Calculated properties

Compound & System & Theory & Remark & Result \\
\hline
adsorbed SiH$_3$SiHSiH$_3$ on NiSi(111) (mixed Ni/Si termination, PF$_3$ precoverage 2.6 nm⁻²) & A = 1.16 nm² & rev-vdW-DF2 & - & shortest Si_ads–Si_surf distance 2.33 Å; shortest Si–Ni bond length between adsorbate and surface 2.60 Å; shortest H–Ni bond length between adsorbate and surface 1.69 Å; length of the longest Si-H bond within the adsorbed species 1.60 Å; longest Si-Si bond length in the adsorbate 2.36 Å \\
SiCl on Ru/Si-terminated RuSi(110) (CsCl type) with 6.2 P/nm² precoverage & A = 0.97 nm² & rev-vdW-DF2 & - & shortest Si_ads–Si_surf distance 2.28 Å; shortest Si–Ru bond length between adsorbate and surface 2.38 Å; Si-Cl bond length of the adsorbed species 2.06 Å \\
SiH3SiH2 adsorbed on Si-terminated tetragonal MoSi2(112) precovered with 4.0 PF3 per nm² & 1.24 nm² cell & rev-vdW-DF2 & the surface itself rearranges; the layer rearranges into a lower form than its reference; an adsorbed state may be short-lived; the layer has a lower arrangement that the search missed; the search may have missed a lower arrangement of the layer & shortest Si_ads–Si_surf distance 2.38 Å; length of the longest Si-H bond within the adsorbed species 1.50 Å; adsorbate Si–Si bond length 2.34 Å \\